Computed values

crystal	symmetry	theory	elastic constant (C46) [GPa]
Ta5NbC6	C2/m	r²SCAN	55.2